DFT results

* Lu1 O4 Ta1 (space group P2/c, no. 13), (001) surface plane, 10.5 Å thick film: PBE+rVV10L E_vac − E_CBM 3.06 eV
* Al1 Ga5 N5 P1 (space group Cm, no. 8): DFT (PBE) enthalpy of formation -0.49 eV atom⁻¹
* Sn4SSe2Te (space group Pm), sheet, 2 layers: HSE06@PBE ionisation energy 4.17 eV
* Li5Sn2 (space group R-3m), (0001) surface, 19.8 Å film: DFT (PBE) average nearest-neighbor distance 2.828 angstrom, geometric slab thickness excluding atomic radii 19.32 angstrom, closest atom–atom distance 2.776 angstrom
* ordered W0.5Mo0.5S2 (space group P-6m2, no. 187): PBE+D3(BJ) cell parameter a 3.151 angstrom, length of lattice vector c 12.11 angstrom
* ordered Sn0.25Si0.25Ge0.5 (space group Pmn21, no. 31), (100) surface plane, film thickness: 6.2 Å, termination: H: DFT (PBEsol) excess energy per unit surface area vs. the bulk and free H2 molecules 0.298 J m-2
* Ge2 Si2 Ti1 Zr1 (space group C2, no. 5): DFT (r2SCAN) volume 16.2 A^3/atom
* Al2 Cu1 Ni1 (space group P4/mmm, no. 123), neutral Cu vacancy, 32-site supercell: DFT (PBE) average outward displacement of the defect's nearest neighbors -0.066 angstrom, greatest distance moved by any host atom 0.066 angstrom
* Al1 As3 Ga1 In1 (space group Pm, no. 6): PET-OMat-S+D3(BJ) (machine-learned potential) arithmetic mean of the Voigt and Reuss shear moduli 32.37 GPa, Young's modulus (Voigt–Reuss–Hill average) 83.01 GPa, ν_VRH 0.282, Vickers hardness (empirical model) 4.888 GPa, longitudinal wave velocity of the polycrystalline aggregate 4.665 km/s, polycrystalline shear wave velocity 2.570 km/s
* Co1 Ir2 Ni5 Si8 (space group Pm, no. 6): MACE-MPA-0 (machine-learned potential) volume 12.7 A^3/atom
* MnP-type NiSi (space group Pnma), (001) surface, 14.0 Å film: DFT (PBE) E_vac − E_F 4.46 eV; vs experimental value: NiSi (Pnma): work function = 4.84 eV (approximate value)
* C6 Hf1 Nb3 Ti2 (space group C2/m, no. 12): AM05 N(E) within ~0.4 eV of E_F 0.305 states/eV per atom
* Al1 As1 Ga1 Sb1 (space group P3m1, no. 156): DFT (PBE) elastic tensor component C33 119.7 GPa, elastic tensor component C44 26.69 GPa
* 2H-WTe2 (space group P63/mmc), sheet, 1 layer: rSCAN E_vac − E_CBM 3.77 eV
* Ca1 Ge2 Pd2 (space group I4/mmm, no. 139), substitutional Pb on the Ge site, 1/10 substitution: SCAN (remark: doubtful: it includes the strain energy of another functional's geometry) ΔE_sub 0.79 eV
* Ir1 Si4 Ti3 (space group Pm, no. 6), substitutional Bi on the Si site (site 4 of 4), 6.25% Bi doping: DFT (LDA) N(E) within ~0.4 eV of E_F 0.559 states/eV per atom